First-principles data

According to SG4, Pt6GaSb (Fm-3m) has a lowest ω_opt(Γ) (< 0 if imaginary) of -50.79 1/cm.
At the r2SCAN level, half-Heusler ZrCoAs (-2.4% biaxial strain parallel to (001)) shows a lowest ω_opt(Γ) (< 0 if imaginary) of 207.6 1/cm, a κ_l,avg (300 K) of 24.32 W/mK, a lattice contribution to the thermal conductivity normal to the c axis at 300 K of 25.08 W/mK, a κ_ph ∥ c at 300 K of 22.80 W/mK and a mean κ_lat of the monoisotopic crystal at T = 300 K of 25.14 W/mK.
According to PET-MAD-S 1.6 (machine-learned potential), Zr6MoSn (Pm-3) has a lowest ω_opt(Γ) (< 0 if imaginary) of 92.85 1/cm.
At the revPBE0 level, KNaS (P4/nmm) shows a lowest ω_opt(Γ) (< 0 if imaginary) of 78.53 1/cm.